DFT results

At the r²SCAN level, orthorhombic MgTaIr$_{2}$ (Pmmm) shows an unscreened Drude ħω_p of 5.62 eV, a minimum unscreened plasma energy over polarizations of 2.51 eV, a lowest plasmon energy ħω_pl of 21.66 eV, a solar absorptance of an opaque sample of 43 %, a fraction of daylight transmitted by a 10-nm-thick film of 22 % and a hyperbolic spectral bandwidth Δ(ħω) of 0.55 eV.
According to r²SCAN, tetragonal TiNbGe$_{2}$As$_{2}$ (P4mm) has an unscreened Drude ħω_p of 3.37 eV, a minimum unscreened plasma energy over polarizations of 1.91 eV, a lowest plasmon energy ħω_pl of 19.30 eV, a solar absorptance of an opaque sample of 50 %, a fraction of daylight transmitted by a 10-nm-thick film of 19 % and a hyperbolic spectral bandwidth Δ(ħω) of 0.00 eV.
According to r²SCAN, tetragonal Ni$_{5}$GeSb (P4/mmm) has an unscreened Drude ħω_p of 3.62 eV, a minimum unscreened plasma energy over polarizations of 3.52 eV, a lowest plasmon energy ħω_pl of 16.95 eV, a −ε$_{1}$/ε$_{2}$ at 633 nm of 0.21, a solar absorptance of an opaque sample of 40 % and a fraction of daylight transmitted by a 10-nm-thick film of 28 %.
According to r²SCAN, tetragonal Sc$_{2}$GaSn$_{3}$ (I4$_{1}$/amd) has an unscreened Drude ħω_p of 4.56 eV, a minimum unscreened plasma energy over polarizations of 2.93 eV, a lowest plasmon energy ħω_pl of 14.49 eV, a −ε$_{1}$/ε$_{2}$ at 633 nm of 0.21, a solar absorptance of an opaque sample of 35 % and a fraction of daylight transmitted by a 10-nm-thick film of 21 %.
According to r²SCAN, orthorhombic Pd$_{5}$CuAl$_{6}$ (Cmmm) has an unscreened Drude ħω_p of 6.99 eV, a minimum unscreened plasma energy over polarizations of 6.53 eV, a lowest plasmon energy ħω_pl of 2.21 eV, a transparency bandwidth above the plasmon resonance of 0.00 eV, a −ε$_{1}$/ε$_{2}$ at 633 nm of 2.0 and a solar absorptance of an opaque sample of 28 %.
At the r²SCAN level, Sc5MgZn3 (P63/mcm) shows an unscreened Drude ħω_p of 2.31 eV, a minimum unscreened plasma energy over polarizations of 2.14 eV, a lowest plasmon energy ħω_pl of 13.36 eV, a solar absorptance of an opaque sample of 45 %, a fraction of daylight transmitted by a 10-nm-thick film of 35 % and a hyperbolic spectral bandwidth Δ(ħω) of 0.00 eV.
At the r²SCAN level, tetragonal Sc$_{5}$Cu$_{4}$Ga (P4/mmm) shows an unscreened Drude ħω_p of 4.51 eV, a minimum unscreened plasma energy over polarizations of 3.77 eV, a lowest plasmon energy ħω_pl of 13.27 eV, a −ε$_{1}$/ε$_{2}$ at 633 nm of 0.16, a solar absorptance of an opaque sample of 45 % and a fraction of daylight transmitted by a 10-nm-thick film of 40 %.
At the r²SCAN level, tetragonal Hf$_{2}$CrAl (P4/mmm) shows an unscreened Drude ħω_p of 3.49 eV, a minimum unscreened plasma energy over polarizations of 2.93 eV, a lowest plasmon energy ħω_pl of 17.43 eV, a solar absorptance of an opaque sample of 47 %, a fraction of daylight transmitted by a 10-nm-thick film of 16 % and a hyperbolic spectral bandwidth Δ(ħω) of 0.00 eV.
According to r²SCAN, Ti2TaMo (Immm) has an unscreened Drude ħω_p of 4.91 eV, a minimum unscreened plasma energy over polarizations of 3.97 eV, a lowest plasmon energy ħω_pl of 14.41 eV, a −ε$_{1}$/ε$_{2}$ at 633 nm of 0.19, a solar absorptance of an opaque sample of 38 % and a fraction of daylight transmitted by a 10-nm-thick film of 23 %.
At the r²SCAN level, orthorhombic Sc$_{2}$PdZn$_{5}$ (Cmcm) shows an unscreened Drude ħω_p of 4.21 eV, a minimum unscreened plasma energy over polarizations of 3.30 eV, a lowest plasmon energy ħω_pl of 12.66 eV, a −ε$_{1}$/ε$_{2}$ at 633 nm of 0.55, a solar absorptance of an opaque sample of 34 % and a fraction of daylight transmitted by a 10-nm-thick film of 30 %.
At the r²SCAN level, Sc6Mg5Ag (Cmmm) shows an unscreened Drude ħω_p of 3.14 eV, a minimum unscreened plasma energy over polarizations of 2.77 eV, a lowest plasmon energy ħω_pl of 11.69 eV, a −ε$_{1}$/ε$_{2}$ at 633 nm of 0.24, a solar absorptance of an opaque sample of 42 % and a fraction of daylight transmitted by a 10-nm-thick film of 30 %.
At the r²SCAN level, tetragonal SrCu$_{4}$Al$_{4}$ (I4/m) shows an unscreened Drude ħω_p of 3.08 eV, a minimum unscreened plasma energy over polarizations of 2.64 eV, a lowest plasmon energy ħω_pl of 12.50 eV, a −ε$_{1}$/ε$_{2}$ at 633 nm of 0.09, a solar absorptance of an opaque sample of 39 % and a fraction of daylight transmitted by a 10-nm-thick film of 17 %.
According to r²SCAN, cubic Co$_{2}$GeS$_{4}$ (Fd-3m) has an unscreened Drude ħω_p of 2.79 eV, a lowest plasmon energy ħω_pl of 21.23 eV, a solar absorptance of an opaque sample of 59 %, a fraction of daylight transmitted by a 10-nm-thick film of 42 % and an avg. Im ε$_{inter}$ for λ from 800 to 2500 nm of 15.
At the r²SCAN level, cubic Y$_{2}$ZnAl (Fm-3m) shows an unscreened Drude ħω_p of 3.51 eV, a lowest plasmon energy ħω_pl of 13.01 eV, a solar absorptance of an opaque sample of 46 %, a fraction of daylight transmitted by a 10-nm-thick film of 20 % and an avg. Im ε$_{inter}$ for λ from 800 to 2500 nm of 19.
According to r²SCAN, Ti4Co4Ge7 (I4/mmm) has an unscreened Drude ħω_p of 2.18 eV, a minimum unscreened plasma energy over polarizations of 1.74 eV, a lowest plasmon energy ħω_pl of 20.67 eV, a solar absorptance of an opaque sample of 47 %, a fraction of daylight transmitted by a 10-nm-thick film of 27 % and a hyperbolic spectral bandwidth Δ(ħω) of 0.00 eV.
According to r²SCAN, orthorhombic ZrRhSi$_{3}$ (Cmmm) has an unscreened Drude ħω_p of 3.83 eV, a minimum unscreened plasma energy over polarizations of 2.41 eV, a lowest plasmon energy ħω_pl of 19.21 eV, a solar absorptance of an opaque sample of 46 %, a fraction of daylight transmitted by a 10-nm-thick film of 23 % and a hyperbolic spectral bandwidth Δ(ħω) of 0.00 eV.
According to r²SCAN, ScFe6Ge6 (P6/mmm) has an unscreened Drude ħω_p of 2.20 eV, a minimum unscreened plasma energy over polarizations of 2.11 eV, a lowest plasmon energy ħω_pl of 18.73 eV, a solar absorptance of an opaque sample of 46 %, a fraction of daylight transmitted by a 10-nm-thick film of 22 % and a hyperbolic spectral bandwidth Δ(ħω) of 0.00 eV.
At the r²SCAN level, tetragonal YNi$_{2}$Si$_{2}$ (I4/mmm) shows an unscreened Drude ħω_p of 5.11 eV, a minimum unscreened plasma energy over polarizations of 4.64 eV, a lowest plasmon energy ħω_pl of 16.80 eV, a −ε$_{1}$/ε$_{2}$ at 633 nm of 0.13, a solar absorptance of an opaque sample of 42 % and a fraction of daylight transmitted by a 10-nm-thick film of 43 %.
According to r²SCAN, orthorhombic CaAg$_{2}$Ga$_{6}$ (Immm) has an unscreened Drude ħω_p of 4.85 eV, a minimum unscreened plasma energy over polarizations of 4.49 eV, a lowest plasmon energy ħω_pl of 13.03 eV, a −ε$_{1}$/ε$_{2}$ at 633 nm of 0.14, a solar absorptance of an opaque sample of 37 % and a fraction of daylight transmitted by a 10-nm-thick film of 16 %.
According to r²SCAN, orthorhombic Ca$_{2}$MgPt$_{2}$ (Immm) has an unscreened Drude ħω_p of 5.01 eV, a minimum unscreened plasma energy over polarizations of 4.16 eV, a lowest plasmon energy ħω_pl of 8.72 eV, a −ε$_{1}$/ε$_{2}$ at 633 nm of 0.28, a solar absorptance of an opaque sample of 44 % and a fraction of daylight transmitted by a 10-nm-thick film of 43 %.
According to r2SCAN+rVV10, tetragonal BaTl$_{2}$Sb (P4mm) has an unscreened Drude ħω_p of 3.01 eV, a minimum unscreened plasma energy over polarizations of 1.24 eV, a lowest plasmon energy ħω_pl of 0.74 eV, an interband threshold energy E$_{ib}$ of 0.83 eV, a transparency bandwidth above the plasmon resonance of 0.10 eV and a solar absorptance of an opaque sample of 51 %.
According to r²SCAN, hexagonal GdPt$_{2}$In (P6$_{3}$/mmc) has an unscreened Drude ħω_p of 4.80 eV, a minimum unscreened plasma energy over polarizations of 4.26 eV, a lowest plasmon energy ħω_pl of 12.44 eV, a −ε$_{1}$/ε$_{2}$ at 633 nm of 0.28, a solar absorptance of an opaque sample of 40 % and a fraction of daylight transmitted by a 10-nm-thick film of 37 %.
According to r2SCAN+rVV10, cubic Pd$_{3}$TiSe$_{4}$ (P-43m) has an unscreened Drude ħω_p of 2.70 eV, a lowest plasmon energy ħω_pl of 2.11 eV, a transparency bandwidth above the plasmon resonance of 0.00 eV, a −ε$_{1}$/ε$_{2}$ at 633 nm of 1.1, a solar absorptance of an opaque sample of 53 % and a fraction of daylight transmitted by a 10-nm-thick film of 72 %.
At the r²SCAN level, monoclinic AgAu$_{8}$Ga$_{2}$ (C2/m) shows an unscreened Drude ħω_p of 5.76 eV, a minimum unscreened plasma energy over polarizations of 5.09 eV, a −ε$_{1}$/ε$_{2}$ at 633 nm of 1.5, a solar absorptance of an opaque sample of 23 %, a fraction of daylight transmitted by a 10-nm-thick film of 31 % and a hyperbolic spectral bandwidth Δ(ħω) of 0.00 eV.